Simulation summary

r²SCAN ΔSCF on r²SCAN+rVV10 geometries gives a Ru atom (in O4Ru; bonded to 4 O) of reacted RuO4 (turned into CH3O4Ru (with CH3 from the slab, on Si)) on α-cristobalite-type SiO$_2$(101) with 4.9 CH$_3$/nm² attached to surface silicon atoms (adsorbed at a surface density of 0.61 × 10¹⁴ per cm²) (remark: not checked against measurements; other products may be lower; less sure for a transition metal in a compound) an initial-state component of the Ru 3d5/2 binding energy shift with respect to Ru coordinated by 4 O atoms in gaseous RuO$_4$ of -3.04 eV.